Computed values

* Ti2MnRh3 in #65: r²SCAN enthalpy of formation -0.8 eV per atom
* Ba2SrGeO in #123: r2SCAN+rVV10 enthalpy of formation -1.5 eV per atom
* PbSn3Br8 in #166: r2SCAN+rVV10 enthalpy of formation -0.8 eV per atom
* Ca2RuO4 in Cmce: r²SCAN enthalpy of formation -2.4 eV per atom
* PdAuZn in #107: r²SCAN enthalpy of formation -0.4 eV per atom
* K2YNpTe4 in #10: r2SCAN+rVV10 enthalpy of formation -1.5 eV per atom
* TiHg in P4/mmm: r²SCAN enthalpy of formation -0.1 eV per atom
* Cs2RbCrOF5 in #42: r2SCAN+U enthalpy of formation -2.8 eV per atom
* SrPd2Ga2 in #139: r²SCAN enthalpy of formation -0.7 eV per atom
* Mg7Ag2 in #164: r²SCAN enthalpy of formation -0.1 eV per atom
* Sr2CoNbO6 in #225: r2SCAN+U enthalpy of formation -2.8 eV per atom
* Fr2In3 in #139: r²SCAN enthalpy of formation -0.3 eV per atom
* Li2SrZn2Ge2 in #166: r²SCAN enthalpy of formation -0.5 eV per atom
* RbCaInCl4 in #107: r2SCAN+rVV10 enthalpy of formation -2.1 eV per atom
* C7H14Cl2N4O2Zn in #2: r2SCAN+rVV10 enthalpy of formation -0.3 eV per atom
* ordered Na1.5Li0.5CeO3 in #12: r²SCAN enthalpy of formation -2.7 eV per atom
* Pt6CuZn10 in #162: r²SCAN enthalpy of formation -0.4 eV per atom
* TbNi2Ge2 in #139: r²SCAN enthalpy of formation -0.7 eV per atom
* V4Co2Ir3 in #12: r²SCAN enthalpy of formation -0.3 eV per atom
* Sc4W2Ga3C3 in #15: r²SCAN enthalpy of formation -0.6 eV per atom
* CuP4S3I in #64: r2SCAN+rVV10 enthalpy of formation -0.2 eV per atom
* ScRhP in #11: r²SCAN enthalpy of formation -1.4 eV per atom
* Fr5TlCl6 in C2/m: r2SCAN+rVV10 enthalpy of formation -2.0 eV per atom
* CsPaH2Cl8 in #2: r2SCAN+rVV10 enthalpy of formation -1.7 eV per atom
* Rb2MgNp3O12 in #166: r²SCAN enthalpy of formation -2.7 eV per atom
* Na2BaSnO4 in I-42m: r²SCAN enthalpy of formation -2.1 eV per atom
* rubidium stannate in #63: r²SCAN enthalpy of formation -1.8 eV per atom
* CaMn4S8 in #166: r²SCAN enthalpy of formation -1.0 eV per atom
* Ni9InGe2 in #123: r²SCAN enthalpy of formation -0.2 eV per atom
* C8H13N3O5 in #4: r2SCAN+rVV10 enthalpy of formation -0.4 eV per atom
* Cs2ThF6 in #71: r²SCAN enthalpy of formation -3.8 eV per atom
* CmPSe4 in P-1: r2SCAN+rVV10 enthalpy of formation -0.9 eV per atom